First-principles data

At the rigid-ion Morse (force field) level, ordered Mg1.5Zn0.5SnO4 (space group R-3m) shows an elastic stiffness constant C44 of 43.80 GPa, a ν_VRH of 0.353, a longitudinal sound velocity vl (polycrystalline) of 6.452 km s⁻¹, a transverse wave speed cT in a polycrystalline solid of 3.079 km s⁻¹ and a Debye temperature from elastic wave velocities of 456.7 K.
At the optB88-vdW level, Ag2AuTlTiTe4 (space group P-42m) shows an elastic stiffness constant C44 of -5.49 GPa.